Computed values

Formula; Symmetry; Case; Functional; Result; measured
Y7InO12; Pm; -; r2SCAN; volume per atom 13.6 Å³/atom; -
AuGe2SbTe5; P3m1; -; PBE; D(E) averaged from about 0.2 eV below to about 0.2 eV above E_F 0.643 states/eV per atom; -
(111)-oriented cubic silver oxide surface; Pn-3m; 8.2 Å thin film; HSE06+D3(BJ); theoretical bandgap 1.54 eV; bulk Ag2O (Pn-3m): band gap = 1.2 eV (approximate value)
triiron nitride; P6322; neutral O interstitial (O_i), 24 atoms/cell; TPSS; "D(E) averaged from about 0.4 eV below to about 0.4 eV above E_F 0.816 states/eV per atom; spin polarisation of the electronic states near the Fermi level -37.14 %; net spin magnetisation per cell 37.88 μ_B; largest on-site spin moment 2.394 μ_B"; -
YNi2Si2; I4/mmm; (100) surface, 7.9 Å film; r2SCAN; D(E) averaged from about 0.2 eV below to about 0.2 eV above E_F 0.623 states/eV per atom; -
(100)-oriented MgO2Zn surface; C2/m; 19.3 Å thin film; PBE; E_surf 0.73 J/m^2; -
wurtzite ZnSe; P63mc; (11-20) surface, 8.0 Å film; HSE06@PBE; electron affinity (EA) 3.33 eV; ZnSe (F-43m): electron affinity = 4.09 eV (approximate value)
GaInSb2; Cm; Pb replacing Ga (Pb_Ga) (6-fold site), site fraction 1/8; r2SCAN+rVV10; D(E) averaged from about 0.4 eV below to about 0.4 eV above E_F 0.383 states/eV per atom; -
AlIn7O12; P1; -; MACE-MPA-0+D3(BJ) (machine-learned potential); volume per atom 12.0 Å³/atom; -
Pd; Fd-3m; (001) surface, 4.8 Å film; PBEsol; WF 5.01 eV; Pd (fcc, Fm-3m): work function = 5.12 eV
(111)-oriented silver surface; -; 12.0 Å thin film; LDA; D(E) averaged from about 0.2 eV below to about 0.2 eV above E_F 0.291 states/eV per atom; -
Ta2WMoS8; Pmm2; neutral Ta vacancy (site 2 of 2), 24-atom cell, from the pure elements; r2SCAN+D3(BJ); E_form 6.98 eV; -